Crystal & Space group & Theory & Result \\
\hline
Ga2SnTe & I-42d & r²SCAN & κ$_{L}$ along a at 300 K (BTE, r2SCAN) 9.22 W/(m·K); lattice thermal conductivity along the b axis at 300 K (BTE, r2SCAN) 9.22 W/(m·K); c-axis lattice thermal conductivity at 300 K from the Boltzmann transport equation with r2SCAN 8.20 W/(m·K); phonon mean free path at 50% cumulative lattice thermal conductivity at 300 K (BTE, r2SCAN) 156.3 nm; isotopically pure average lattice thermal conductivity at 300 K (r2SCAN, BTE) 9.04 W/(m·K); 4-phonon to total scattering rate ratio for heat-carrying modes (phonon BTE, r2SCAN, 300 K) 12.2 % \\
monoclinic Ba$_{6}$Pt$_{2}$Zn & C2/m, monoclinic & r²SCAN & shear modulus μ 5 GPa; Young's modulus E 12 GPa \\
wurtzite MgSe & P63mc & r²SCAN+rVV10, for one domain at 0 K & unsigned longitudinal piezoelectric modulus d in the c direction 11.1 pC/N \\
rhombohedral Sr$_{2}$PtGa & R3m, rhombohedral & r²SCAN & calculated band gap 0.00 eV \\